Computed values

Within r2SCAN+rVV10, adsorption system of O2 on hydroxylated Y2O3(111) (bixbyite), 3.1 bridging OH nm^-2 (coverage 0.52 per nm², intact) (remark: the gap nearly closes, so it's sensitive to the cell and method) is found to have a surface deformation energy of 0.01 eV, a deformation energy of the adsorbate of 0.00 eV, an interaction energy between the distorted adsorbate and distorted surface of -0.29 eV, a nonlocal correlation contribution to the adsorption energy (dispersion) of -0.14 eV, a ZPE change on adsorption of 0.01 eV and a highest harmonic wavenumber of the adsorbate of 1485 1/cm.
the aqueous equilibrium [Ge(OH)6]²⁻ + HF ⇌ [GeF(OH)5]²⁻ + H2O was studied in PBE0-D3(BJ)/SMD//B3LYP-D4 with 12 explicit outer waters (remark: not checked against measurements, and ωB97M-V/SMD's mean absolute error on binding constants is 1.8 log units), where its decadic logarithm of Keq at 25 °C equals 5.2.
The removal of one surface atom as H2O(g) on rearranged OH-terminated amorphous InGaZnO4 after adsorption of 0.9 HF/nm² (1.16 nm² cell) was studied in HSE06//r2SCAN+rVV10 (remark: not checked against measurements; an upper bound; one patch of a glass that a learned potential made), where its lowest-energy removal cost among the sites examined, any ligands taken off the surface equals 1.58 eV.
the junction with 6.8 H atoms per nm² sandwiched between (001)-oriented C54 TiSi2 electrodes (listed from the bottom up, close-packed rows parallel, with a the shortest axis and c the longest) was studied in LAK + Landauer transport (remark: the same calculation in r2SCAN missed its lab check on sharp joins of pure metals; an idealized interface), where its RA product equals 1.17 fΩ m², its ⟨R⟩, average electron reflection probability equals 38.6 % and its Landauer conductance per unit cross-sectional area equals 0.3302 ×10¹⁵ S/m².
Within ωB97M(2)//PBE0-D3(BJ), the gas-phase reaction W(NEtMe)5 → WH(NEtMe)4 + MeN=CHMe (remark: not checked against measurements; the saddle lies below the separated products) is found to have an enthalpy of activation, ΔH‡, at T = 298 K for one step of 108.8 kJ/mol.
Within RPBE at r2SCAN's lattice, the C–K complex (C_O–K_i) in α-quartz SiO2 (charge 0, C1 symmetry) is found to have an average distance between the defect C atom and 3 neighboring Si atoms of 1.836 Å.
The ligand transfer F* + SiCl4 → Cl* + SiFCl3, which hands Cl to a top Al atom (originally bonded to 6 F; already with 2 Cl in place of as many F) on α-AlF3(01-12) at its sixfold site (1.92 nm² cell) was studied in rev-vdW-DF2//r2SCAN+rVV10 (remark: r2SCAN+rVV10 missed its lab check on barriers; other bonds change too; the ligand ends on another atom; the products lie above the transition state; the saddle covers only part of the step), where its overall barrier including desorption (largest rise from any state to a later one) equals 1.05 eV.
Within ωB97X-D3(BJ), the gas-phase ligand exchange AlH(CH3)2 + Si2H6 → AlH2(CH3) + CH3SiH2SiH3 is found to have a length of the newly formed Al–H bond in the first product of 1.59 Å, a Mayer bond index for the Al-H bond formed in the first product of 0.95, a q_Al (Hirshfeld, product 1) of 0.52 e, a length of the newly formed Si–C bond in the second product of 1.88 Å, a Mayer bond order between the newly bonded Si and C atoms in the second product of 1.11 and a reaction-site Si charge in product 2 (Hirshfeld partitioning) of 0.23 e.